Calculated properties

Calculations on monoclinic lithium niobate (LiNbO<sub>3</sub>) (C2/m, no. 12) with SevenNet-l3i5 (machine-learned potential) yield a ΔE relative to R-3c of 10.10 meV/atom.

With WC, we obtain for rhombohedral indium oxide (In<sub>2</sub>O<sub>3</sub>) (R3m, no. 160) (remark: doubtful: it includes the strain energy of another functional's geometry) a ΔE relative to R-3c of 78.30 meV/atom.

With DFT (PBEsol), we obtain for ScAlO3 (P4/mbm) (remark: doubtful: it includes the strain energy of another functional's geometry) a ΔE relative to R-3c of 136.7 meV/atom.

With PET-MAD-S 1.6 (machine-learned potential), we obtain for cubic LaAlO3 (Pm-3m) a ΔE relative to R-3c of 0.65 meV/atom.

Calculations on orthorhombic lanthanum gallate (LaGaO<sub>3</sub>) (Imma, no. 74) with vdW-DF-cx yield a ΔE relative to R-3c of -0.43 meV/atom.

With DFT (PBEsol), we obtain for theta-alumina a ΔE relative to R-3c of 38.69 meV/atom.

Calculations on rhombohedral KBe<sub>2</sub>BO<sub>3</sub>F<sub>2</sub> (R32, no. 155) (started as R32) with DFT (PBEsol) yield a ΔE relative to R-3c of 0.00 meV/atom.

Calculations on LaFeO3 (R-3c) (started as R3c) with MACE-MPA-0 (machine-learned potential) yield a ΔE relative to R-3c of 0.00 meV/atom.

With SevenNet-0+D3(BJ) (machine-learned potential), we obtain for orthorhombic lanthanum indate a ΔE relative to R-3c of -46.16 meV/atom.

Calculations on CaIrO3-type gallium oxide (Cmcm, no. 63) with DFT (PBE) (remark: doubtful: it includes the strain energy of another functional's geometry) yield a ΔE relative to R-3c of 253.5 meV/atom.

Calculations on cubic LaAgO<sub>3</sub> (Pm-3m, no. 221) with r2SCAN meta-GGA yield a ΔE relative to R-3c of 169.5 meV/atom.

With DFT (PBEsol), we obtain for tetragonal yttrium orthoaluminate (YAlO<sub>3</sub>) (I4/mcm, no. 140) a ΔE relative to R-3c of 19.59 meV/atom.

Calculations on cubic yttrium scandate (YScO<sub>3</sub>) (Pm-3m, no. 221) with DFT (PBE) (remark: doubtful: it includes the strain energy of another functional's geometry) yield a ΔE relative to R-3c of 395.2 meV/atom.

With LAK, we obtain for rhombohedral sodium bismuthate (NaBiO<sub>3</sub>) (R3c, no. 161) (started as R3c) (remark: doubtful: it includes the strain energy of another functional's geometry) a ΔE relative to R-3c of -14.11 meV/atom.

With rigid-ion Morse (force field), we obtain for A-type scandium oxide a ΔE relative to R-3c of 259.3 meV/atom.

With r2SCAN meta-GGA, we obtain for monoclinic yttrium oxide (Y<sub>2</sub>O<sub>3</sub>) (P2<sub>1</sub>/m, no. 11) a ΔE relative to R-3c of 28.88 meV/atom.